| crystal | case | theory | remark | result |
|---|---|---|---|---|
| clean silicon (100) surface with p(2×2) dimer buckling | band of the symmetric Si-C stretch of CH3 bonded to Si (one mode per cell) at the reacting site after the step SiMe3Cl → SiMe3* + Cl*, 1.2 nm² cell | rev-vdW-DF2 | the product may have lower forms | average length of the bonds undergoing the stretching vibration 1.885 Å |
| a-InGaZnO (In:Ga:Zn = 3:1:2) | O atom (bonded to 1 In, 1 Ga and 2 Zn at 1.85 to 2.39 Å), defect-free, quenched sample 3 | HSE06 on r2SCAN geometries | such values missed their lab check; a learned potential made the glass | ¹⁷O C_Q -4.04 MHz |
| short-circuited WSi2(110)/wurtzite AlN(0001)/WSi2(110) capacitor | 8 cation planes thick, tetragonal WSi2 strained to fit the film, abrupt single-domain model | r2SCAN+rVV10 | this method missed its lab check; an electrode reconstructed; includes any change in the interface's bonding | switching-induced shift of the electron injection barrier (P away from minus toward the electrode) -0.32 eV; electron barrier for polarization away from the electrode minus that for polarization toward it, with the difference scaled to a thick film -0.32 eV; effective screening length -0.010 Å |
| amorphous ternary oxide containing indium and zinc in a mole ratio of 1 to 5 | O atom (bonded to 1 In and 3 Zn at 1.94 to 2.13 Å), defect-free, quenched sample 2 | DFT (r2SCAN) | such values missed their lab check; a learned potential made the glass | ¹⁷O C_Q -1.24 MHz; electric field gradient asymmetry parameter 0.68 |
| N replacing O in the TiN(001)/m-ZrO2(010)/TiN(001) MIM stack | 9.8 Å from the electrode's outer plane at interface 1, in the monoclinic ZrO2, at a site bonded to 3 Zr, 9.2×10¹³ per cm² | DFT (r2SCAN) | one site in one model | charge state q(E_F = E_F,electrode) -1 e; electron transfer to the electrode from the defect (QTAIM/Bader), number of electrons -0.34; Bader partial charge of N -1.60 e; distance from the N atom to its nearest bonded neighbour, Zr 2.01 Å |
| Ti at the Σ7 (111) twist grain boundary in fcc Cu | one solute atom per 1.16 nm² | RPBE | the same calculation in r2SCAN missed its lab check | lowest segregation energy, referenced to a substitutional site in bulk Cu (negative values favour segregation) -0.17 eV |
| bare TiN(100) | reaction [CH3O]* + Ru(PhEt)(Et-chd) → [CH3O]Ru(PhEt)* + Et-chd (Ru(PhEt)(Et-chd) = (1-ethyl-1,4-cyclohexadiene)(ethylbenzene)ruthenium) at a full inhibitor layer of trimethoxy(propyl)silane (bound by Si(nPr)(OMe)3 → SiC5H13O2* + CH3O*; 1.7 per nm²), 1.78 nm² cell | rev-vdW-DF2//r2SCAN+rVV10 | not checked against measurements; a spectator ligand has slipped on or left its metal; the separated products may be too high | energy of the separated products relative to the separated reactants 0.86 eV |
| dissociation of adsorbed PF3 into adsorbed PF2 and F on the Al/Ir-terminated IrAl(110) surface | - | r2SCAN+rVV10//rev-vdW-DF2 | the same calculation in rev-vdW-DF2 missed its lab check; no saddle, as the path falls straight to the products | maximum energy along the proposed reaction path, relative to the adsorbed reactant 0.40 eV; highest energy on the proposed pathway, relative to the vapour-phase reactant -2.06 eV |